According to revTPSS, VRhAu intermetallic (I4mm) (on the lattice of NbRhAu) has a density of states within about 0.2 eV of the Fermi level of 0.718 states/eV per atom, a mean Fermi velocity of 2.700 10⁵ m/s, a spin polarisation near the Fermi level of 25.19 % and a largest spin moment on one atom of 0.618 μB.
At the optB88-vdW level, Hf6NO (R-3) (at 3 GPa) shows a density of states within about 0.2 eV of the Fermi level of 0.519 states/eV per atom.
At the DFT-r2SCAN level, Ba2MnVO6 (barium manganese vanadium oxide) (Fm-3m) (at 10 GPa) (remark: doubtful) shows a density of states within about 0.2 eV of the Fermi level of 0.260 states/eV per atom, a spin polarisation near the Fermi level of -55.87 % and a largest spin moment on one atom of 2.507 μB.
According to HSE12s, Pt4Cu3 (R3) has a density of states within about 0.2 eV of the Fermi level of 0.430 states/eV per atom.
According to vdW-DF-cx, Lu3PBi2 (P-3m1) (-0.75% biaxial strain in the (0001) plane) has a density of states within about 0.2 eV of the Fermi level of 0.229 states/eV per atom.
At the vdW-DF3-opt2 level, ruthenium(III) iodide (RuI3) (P63/mcm) shows a density of states within about 0.2 eV of the Fermi level of 0.981 states/eV per atom.
At the BEEF-vdW level, NbHgI4 (C2/m) shows a density of states within about 0.2 eV of the Fermi level of 0.509 states/eV per atom.
According to r2SCAN+rVV10, Co3NiAl4 intermetallic (P3m1) has a density of states within about 0.2 eV of the Fermi level of 0.598 states/eV per atom, a spin polarisation near the Fermi level of -40.68 %, a shear modulus (Hill average) of 58.97 GPa, a Young's modulus (Hill average) of 154.1 GPa, an elastic constant C11 of 234.7 GPa and an elastic constant C12 of 103.6 GPa.